{"compound": "monoclinic HfSSe", "space_group": "Pm, monoclinic", "method": "HSEsol", "calculated minimum direct band gap [eV]": 1.189}
{"compound": "trigonal In3Ga2BP6", "space_group": "P3m1, trigonal", "method": "PBEsol", "remark": "doubtful: the gap is so narrow that the bands may be crossed or inverted", "calculated minimum direct band gap [eV]": 0.045}
{"compound": "orthorhombic MgCdHgS3", "space_group": "C222_1, orthorhombic", "method": "r2SCAN+D4", "calculated minimum direct band gap [eV]": 1.531}
{"compound": "Si2PN3", "space_group": "P21", "system": "on the lattice of Ge2PN3", "method": "PBEsol", "calculated minimum direct band gap [eV]": 1.796}